amorphous SiO₂ surface carrying 4.1 × 10¹⁴ OH/cm², band of the antisymmetric C-H stretch of CH2 bonded to C and Si (mixed with the antisymmetric C-H stretch of CH2 bonded to two C; one mode per cell) at the reacting site after the step O-H* + Si(nPr)Cl3 → O-Si(nPr)Cl2* + HCl, 1.5 nm² cell by PBEsol (remark: one small patch, and a learned potential made the glass; the product may have lower forms) => avg. bond length (stretching bonds) 1.108 angstrom
(2×1) reconstruction of clean Si(001), band of the Ge-B stretch of BH2 bonded to Ge (one mode per cell) at the reacting site after the step BH3(g) → BH2* + H* (at neighbouring atoms of two dimers in one row (bare Si and bare Ge)), 2.4 nm² cell by r²SCAN+rVV10 (remark: the product may have lower forms) => avg. bond length (stretching bonds) 2.002 angstrom, interatomic force constant along the bond axis, from the Cartesian Hessian 11.9 eV/Å²